Simulation summary

[r2SCAN+rVV10] I4/mcm W5Si3 (110)/P4/mcc NbTe4 (110): work of interfacial separation = 1.95 J/m2, minimum distance across the interface d_min = 2.53 Å, contact potential difference = 0.764 eV
[r2SCAN+rVV10 with HSE06 band edges] F-43m GaAs(110) on Fm-3m CeO2(110): valence band lineup (film measured from the substrate) = 2.59 eV, conduction band lineup (film measured from the substrate) = 0.414 eV
[r²SCAN] cubic perovskite BaNbO3 (Pm-3m), (210) surface: vacuum work function = 2.13 eV
[r2SCAN+rVV10] P63/mmc Sr (0001)/I4/mmm Ba4As2O (001): minimum distance across the interface d_min = 3.12 Å, interface dipole = 0.940 eV
[r2SCAN+rVV10] trigonal SbTe2 (P-3m1): formation energy per atom = -0.04 eV/atom
[r2SCAN+rVV10] R-3m NaHF2 (01-12)/P63mc ZnO (10-10): work of interfacial separation = 0.921 J/m2, minimum distance across the interface d_min = 2.12 Å, interface dipole = -1.17 eV
[r²SCAN] Si (100) contacted by NiGe: interface energy per unit area = 0.811 J/m2
[r2SCAN+rVV10] Fm-3m Yb (111)/Fd-3m C (111): minimum distance across the interface d_min = 2.21 Å
[r2SCAN+rVV10] Pm-3n V3Sb(111) on P-3m1 La2O3(0001) (remark: this method failed a lab check: work of separation): work of interfacial separation = 2.58 J/m2
[r2SCAN+rVV10] P63/mmc Zr (10-11)/R3m GeTe (11-20) (remark: this method failed a lab check: work of separation): work of interfacial separation = 3.36 J/m2
[r2SCAN+rVV10] I4/mmm In (101)/P4/mmm MnPt (001): work of interfacial separation = 3.05 J/m2, minimum distance across the interface d_min = 2.71 Å, contact potential difference = -1.13 eV
[r2SCAN+rVV10] I4/mmm Ba4As2O(001) on I-42d SiO2(110): minimum distance across the interface d_min = 2.29 Å
[r²SCAN] a-ZrO2–Re3Bi interface (remark: a learned potential made the glass): work function of the metal surface exposed by separating the interface = 4.09 eV, work per unit area to separate the interface without relaxation = 0.190 J/m2
[r2SCAN+rVV10 with HSE06 band edges] film of Fd-3m MgAl2O4 (110) on F-43m GaAs (110): valence band lineup (film measured from the substrate) = -4.05 eV, conduction band lineup (film measured from the substrate) = 1.91 eV
[r2SCAN+rVV10 with HSE06 band edges] P63mc AlN(0001)A on P63/mmc GaS(0001): valence band lineup (film measured from the substrate) = -2.48 eV, conduction band lineup (film measured from the substrate) = 0.889 eV
[r2SCAN+D4] monoclinic AsSe3 (C2/c), spin polarisation off: theoretical band gap = 1.54 eV
[a fit to the RPA's screening (on r2SCAN's bands)] half-Heusler ScNiSb (F-43m): inverse screening radius = 1.36 Å⁻¹
[r2SCAN+rVV10 with HSE06 band edges] P63/mmc C(0001) on R-3m NaErS2(0001) (remark: this method failed a lab check: a barrier's change between two metals on one substrate; 4f levels left out): n-type SBH = 2.81 eV, p-type SBH = 0.328 eV
[r2SCAN+rVV10] R32 Ni3S2(01-12) on F-43m GaAs(110): minimum distance across the interface d_min = 2.30 Å, interface dipole = -0.188 eV
[GW (G0W0@r2SCAN)] ScAlCO (R-3m): theoretical band gap = 1.54 eV
[r2SCAN+rVV10] interface between CoAl (110) and polar orthorhombic hafnia-type ZrO2 (210): interfacial distance = 1.60 Å
[r2SCAN+rVV10] double perovskite NaCa2IO6: shear modulus = 54 GPa, tensile modulus = 135 GPa
[r2SCAN+rVV10] P4/mmm TiAlN2(001) [rock salt (100)] on Pnna BiNbO4(010): minimum distance across the interface d_min = 1.71 Å, interface dipole = 0.593 eV
[r2SCAN+rVV10] Fm-3m Al (100)/P42/mnm GeO2 (100), fit 2 (remark: this method failed a lab check: work of separation): work of interfacial separation = 2.53 J/m2